DFT results

[DFT (r2SCAN)] amorphous InGaZnO4, H atom (neighbours Zn at 1.61 Å (which has 4 O), In at 1.98 Å (4 O); nearest O at 2.42 and 2.44 Å) with the most spin in its sphere at interstitial H (charge 0; as H on metal; nearest metals Zn at 1.6 Å, In at 2.0 Å, Zn at 2.5 Å, Zn at 2.7 Å and Ga at 3.0 Å) (remark: a learned potential made the glass; the structure isn't a minimum in HSE06; this form is never the stable one in HSE06): s-orbital spin population in the atom's PAW sphere = 0.125 electrons